First-principles data

| Formula | Space group | Case | Theory | Result |
|---|---|---|---|---|
| TaPt3Se8 | P2/m | +1.2% biaxial strain in the (100) plane | PBE+D3(BJ) | longest Se–neighbour distance in the first coordination sphere 2.616 Å; relative change in the (100) interplanar spacing -1.838 % |
| Cu3NbSe2S2 | Cmm2 | +1% biaxial strain in the (001) plane | DFT-r2SCAN | longest Se–neighbour distance in the first coordination sphere 2.493 Å; relative change in the (001) interplanar spacing -0.308 % |
| Cd3Zn3S5Se | Cm | +0.5% biaxial strain in the (001) plane | DFT-PBEsol | longest Se–neighbour distance in the first coordination sphere 2.597 Å; relative change in the (001) interplanar spacing -0.482 % |
| Nb2W2SSe7 | Pm | +1% biaxial strain in the (001) plane | PBE+D3(BJ) | longest Se–neighbour distance in the first coordination sphere 2.611 Å; relative change in the (001) interplanar spacing -0.384 % |
| BiTaSe4 | Cm | +1% biaxial strain in the (100) plane | PBE+D3(BJ) | longest Se–neighbour distance in the first coordination sphere 2.942 Å; relative change in the (100) interplanar spacing -0.733 % |
| tin diselenide (SnSe2) | Ibam | - | r²SCAN+D3(BJ) | longest Se–neighbour distance in the first coordination sphere 2.553 Å |
| Nb2WMoSe8 | Pmm2 | +0.5% biaxial strain in the (010) plane | r²SCAN+D3(BJ) | longest Se–neighbour distance in the first coordination sphere 2.609 Å |
| Sn4Ge4SeTe7 | Cm | -2.25% biaxial strain in the (100) plane | DFT-r2SCAN | longest Se–neighbour distance in the first coordination sphere 3.404 Å; relative change in the (100) interplanar spacing 3.458 % |
| La2AuCuSe4 | Pma2 | - | DFT-PBEsol | longest Se–neighbour distance in the first coordination sphere 2.990 Å |
| Mn2SeSO8 | Amm2 | -1% biaxial strain in the (001) plane | DFT-r2SCAN | longest Se–neighbour distance in the first coordination sphere 1.672 Å; relative change in the (001) interplanar spacing 0.929 % |
| LuScTa2Se8 | Cm | -3% biaxial strain in the (010) plane | DFT-PBE | longest Se–neighbour distance in the first coordination sphere 2.825 Å; relative change in the (010) interplanar spacing 1.911 % |
| PtPdSe4 | P2_1/c | at 0.5 GPa | rev-vdW-DF2 | longest Se–neighbour distance in the first coordination sphere 2.479 Å; change in cell volume -1.692 % |
| ordered MoSe1.5Te0.5 | Pmm2 | -2.25% biaxial strain in the (010) plane | PBE+D3(BJ) | longest Se–neighbour distance in the first coordination sphere 2.527 Å; relative change in the (010) interplanar spacing 1.051 % |
| HFeSe2 | Pnnm | - | DFT (LDA) | longest Se–neighbour distance in the first coordination sphere 1.699 Å |
| Ge4SSe2Te | Pm | -2% uniaxial strain along [010] | rev-vdW-DF2 | longest Se–neighbour distance in the first coordination sphere 2.613 Å; average Poisson strain 0.879 % |
| SnSSe | C2/m | -1% uniaxial strain along [010] | PBE+D3(BJ) | longest Se–neighbour distance in the first coordination sphere 2.709 Å; average Poisson strain 0.300 % |
| Sn6S5Se | Amm2 | - | DFT-PBEsol | longest Se–neighbour distance in the first coordination sphere 2.948 Å |
| HfZrTi2Se8 | Pmm2 | -2% biaxial strain in the (001) plane | DFT-PBEsol | longest Se–neighbour distance in the first coordination sphere 2.715 Å; relative change in the (001) interplanar spacing 1.209 % |
| Se | C2/m | at 3 GPa | DFT-r2SCAN | longest Se–neighbour distance in the first coordination sphere 3.050 Å; change in cell volume -4.743 % |
| Li4TeSeO8 | Amm2 | +1.5% biaxial strain in the (001) plane | DFT-PBEsol | longest Se–neighbour distance in the first coordination sphere 1.678 Å; relative change in the (001) interplanar spacing -1.274 % |
| ZrTiS2Se2 | Pm | +2.4% biaxial strain in the (100) plane | PBE+D3(BJ) | longest Se–neighbour distance in the first coordination sphere 2.698 Å; relative change in the (100) interplanar spacing -1.192 % |
| SbGaSe2Te | Cm | -1% biaxial strain in the (100) plane | PBE+D3(BJ) | longest Se–neighbour distance in the first coordination sphere 2.929 Å; relative change in the (100) interplanar spacing 1.149 % |
| Na3AlCSe | Ima2 | -2% biaxial strain in the (001) plane | DFT-PBEsol | longest Se–neighbour distance in the first coordination sphere 3.193 Å; relative change in the (001) interplanar spacing 1.824 % |
| SnZrGe2Se8 | Pmm2 | at 8 GPa | PBE+D3(BJ) | longest Se–neighbour distance in the first coordination sphere 2.751 Å; change in cell volume -13.13 % |